Q: What does DFT (PBEsol) give for Y on In's site in zinc-blende InAs (space group F-43m) (neutral) (remark: the host's gap nearly or wholly closes in this functional)?
A: The on-site force constant of Y (in any direction) is 8.6 eV/Å².